When VH2 (#139) is calculated with DFT-r2SCAN, the density is 4.44 g/cm³, the energy above competing phases is -96 meV/atom, the cohesive energy is 3.40 eV/atom and the states at Fermi level is 0.41 per eV per atom. As measured, VH2 (Fm-3m) has a density of 4.51 g/cm³ and a cohesive energy of 3.42 eV per atom. When In2MgSiN4 (#4) is calculated with DFT-r2SCAN, the density is 5.41 g/cm³, the energy above competing phases is 74 meV/atom and the cohesive energy is 4.45 eV/atom. When MoNbO2 (#4) is calculated with DFT-r2SCAN, the density is 7.24 g/cm³, the energy above competing phases is 113 meV/atom, the cohesive energy is 6.42 eV/atom and the states at Fermi level is 0.24 per eV per atom. When Ni6Sr5C4 (#12) is calculated with DFT-r2SCAN, the density is 5.08 g/cm³, the cohesive energy is 4.58 eV/atom and the states at Fermi level is 0.376 per eV per atom. We ran r2SCAN+rVV10 on Pb2S (#147) and found that its density is 8.75 g/cm³, its energy above competing phases is 68 meV/atom, its cohesive energy is 3.47 eV/atom and its states at Fermi level is 0.27 per eV per atom. We ran r2SCAN+rVV10 on BiIn2BaSb (#164) and found that its density is 6.38 g/cm³, its energy above competing phases is 15 meV/atom, its cohesive energy is 3.16 eV/atom and its states at Fermi level is 0.00 per eV per atom. When Ni3Fe3Sb4 (#164) is calculated with r2SCAN+rVV10, the density is 8.28 g/cm³, the energy above competing phases is 43 meV/atom, the cohesive energy is 4.20 eV/atom and the states at Fermi level is 0.54 per eV per atom. When Au3Mn2Sb3 (#1) is calculated with r2SCAN+rVV10, the density is 10.06 g/cm³, the energy above competing phases is 40 meV/atom, the cohesive energy is 3.50 eV/atom and the states at Fermi level is 0.31 per eV per atom. When Y2Sr3P4 (#15) is calculated with DFT-r2SCAN, the density is 3.37 g/cm³, the energy above competing phases is 136 meV/atom and the cohesive energy is 4.41 eV/atom. When AlPO4 (P21/c) is calculated with DFT-r2SCAN, the density is 2.39 g/cm³, the energy above competing phases is 27 meV/atom and the cohesive energy is 5.89 eV/atom. In the lab, AlPO4 (berlinite, P3121) shows a density of 2.64 g/cm³ (natural crystal). When Ni4GeAs (#62) is calculated with DFT-r2SCAN, the density is 8.86 g/cm³, the energy above competing phases is 46 meV/atom, the cohesive energy is 4.45 eV/atom and the states at Fermi level is 0.32 per eV per atom. We ran DFT-r2SCAN on Al2Co3Mn3Y4 (#187) and found that its density is 5.72 g/cm³, its energy above competing phases is 87 meV/atom, its cohesive energy is 4.16 eV/atom and its states at Fermi level is 0.61 per eV per atom. When beta-FeB (Pnma) is calculated with DFT-r2SCAN, the density is 6.81 g/cm³, the energy above competing phases is 20 meV/atom and the states at Fermi level is 0.42 per eV per atom. Experimentally, it has a density of 6.75 g/cm³. When InCr2Nb3 (#6) is calculated with DFT-r2SCAN, the density is 8.01 g/cm³, the energy above competing phases is 167 meV/atom, the cohesive energy is 4.67 eV/atom and the states at Fermi level is 0.56 per eV per atom. When Ti4Ba3O9 (#5) is calculated with r2SCAN+U, the density is 5.73 g/cm³ and the energy above competing phases is 57 meV/atom. When SrTi2H6 (I41md) is calculated with DFT-r2SCAN, the density is 3.66 g/cm³, the energy above competing phases is 73 meV/atom and the cohesive energy is 3.31 eV/atom. We ran r2SCAN+U+rVV10 on FeZrF7 (P42/n) and found that its density is 4.20 g/cm³ and its energy above competing phases is 44 meV/atom. When WCr2Se5 (#149) is calculated with r2SCAN+rVV10, the density is 6.71 g/cm³, the energy above competing phases is 49 meV/atom, the cohesive energy is 4.38 eV/atom and the states at Fermi level is 0.15 per eV per atom. We ran DFT-r2SCAN on MnScO3 (Cm) and found that its density is 4.42 g/cm³ and its cohesive energy is 6.11 eV/atom. Experimentally, MnScO3 (hexagonal, LuMnO3 type, P63cm) has a density of 4.48 g/cm³ (X-ray). When SnBi2Te5 (#5) is calculated with r2SCAN+rVV10, the density is 7.16 g/cm³, the energy above competing phases is 7 meV/atom and the cohesive energy is 2.87 eV/atom. We ran r2SCAN+rVV10 on NbRuO5 (#14) and found that its density is 5.67 g/cm³, its energy above competing phases is 58 meV/atom, its cohesive energy is 5.90 eV/atom and its states at Fermi level is 0.24 per eV per atom. When WCo2Pt (I-4m2) is calculated with DFT-r2SCAN, the density is 15.84 g/cm³, the energy above competing phases is 77 meV/atom, the cohesive energy is 5.83 eV/atom and the states at Fermi level is 0.53 per eV per atom. When Ag2SrF8 (#124) is calculated with DFT-r2SCAN, the density is 4.19 g/cm³, the energy above competing phases is -48 meV/atom and the cohesive energy is 3.35 eV/atom. When AgLaSb2O5 (#4) is calculated with r2SCAN+rVV10, the density is 6.61 g/cm³, the energy above competing phases is 75 meV/atom and the cohesive energy is 4.99 eV/atom. We ran r2SCAN+rVV10 on GaCr2 (#164) and found that its density is 7.17 g/cm³, its energy above competing phases is 40 meV/atom, its cohesive energy is 3.56 eV/atom and its states at Fermi level is 0.22 per eV per atom. When WVScO7 (#2) is calculated with r2SCAN+rVV10, the density is 5.17 g/cm³, the energy above competing phases is 48 meV/atom and the cohesive energy is 6.54 eV/atom. We ran r2SCAN+rVV10 on FeCN3H6S2 (P-1) and found that its density is 1.96 g/cm³, its energy above competing phases is 7 meV/atom and its cohesive energy is 4.00 eV/atom. We ran DFT-r2SCAN on AlMn3Ti2 (#12) and found that its density is 5.47 g/cm³, its cohesive energy is 3.97 eV/atom and its states at Fermi level is 0.971 per eV per atom. We ran r2SCAN+U on CoHoB5O10 (#14) and found that its density is 4.83 g/cm³ and its energy above competing phases is 2 meV/atom. When MoSnN (#62) is calculated with r2SCAN+rVV10, the density is 8.30 g/cm³, the energy above competing phases is 478 meV/atom, the cohesive energy is 4.68 eV/atom and the states at Fermi level is 0.26 per eV per atom. We ran DFT-r2SCAN on BiY2Cl (#194) and found that its density is 6.61 g/cm³, its energy above competing phases is 275 meV/atom, its cohesive energy is 4.16 eV/atom and its states at Fermi level is 0.36 per eV per atom. We ran DFT-r2SCAN on Cs3GeTeS3 (#12) and found that its density is 3.46 g/cm³, its energy above competing phases is 55 meV/atom and its cohesive energy is 3.21 eV/atom.